crystal	space group	theory	result
AgMnSbCl₆	P3̄1c	r2SCAN+U+rVV10	formation energy per atom -1.10 eV per atom
YP₃O₉	C222₁	r2SCAN meta-GGA	elastic stiffness constant C44 21.9 GPa; elastic stiffness constant C55 26.6 GPa; elastic stiffness constant C66 45.3 GPa
SrTiPd₂	P4/mmm	r2SCAN meta-GGA	reflectance at a wavelength of 450 nm 38 %; reflectance at a wavelength of 550 nm 51 %; reflectance at a wavelength of 633 nm 64 %; reflectance at a wavelength of 650 nm 65 %
Li₂Cd(CO₃)₂	R3̄	r2SCAN+rVV10	mn* parallel to the (001) plane 0.61 m_e; effective electron mass in the c direction 0.69 m_e
C₃H₈Cl₅N₂NaO₂Os	P1̄	HSE06 hybrid DFT	calculated Eg 1.76 eV
Rb₃LiNp₃S₈	R3̄m	HSE06 hybrid DFT	calculated Eg 2.29 eV
Sr₅CrN₅	C2/m	r2SCAN meta-GGA	NN Cr–N separation 1.73 Å; NN Sr–N separation 2.51 Å
MgPd₃Sb	P2/m	r2SCAN meta-GGA	NN Pd–Sb separation 2.62 Å; NN Mg–Pd separation 2.68 Å; smallest palladium–palladium separation d_min 2.72 Å